When the La-Fe-Al compound LaFe4Al8 in I4/mmm (FM) is calculated with LAK, the density of states within about 0.4 eV of the Fermi energy is 0.484 states/eV per atom, the spin polarization around the Fermi energy is -39.14 % and the maximum local spin moment is 2.463 μB.